- InGaZnO4 in a low-density amorphous state at 5.53 g/cm³, O atom (bonded to 3 In and 1 Ga; 3.41 Å from the defect) at an O vacancy holding two H (charge +2; as one H on metal and a hydroxyl; the missing O was bonded to 1 In, 1 Ga and 1 Zn; nearest metals Zn at 1.9 Å, In at 2.1 Å, Ga at 2.7 Å, Zn at 3.4 Å and Zn at 3.4 Å): LAK on r²SCAN geometries (remark: such values missed their lab check; a learned potential made the glass) ¹⁷O quadrupole coupling C_Q (eQV_zz/h) 1.79 MHz